DFT-r2SCAN gives CrSe3Sn (No. 148) an ωp of 1.81 eV, a root-mean-square Fermi velocity of 2.74 ×10⁵ m/s, a ρλ of 45.8 ×10⁻¹⁶ Ω m², a smallest intraband plasma frequency of 1.67 eV, an ωp,max of 1.87 eV and a best-axis ρλ of 43.3 ×10⁻¹⁶ Ω m².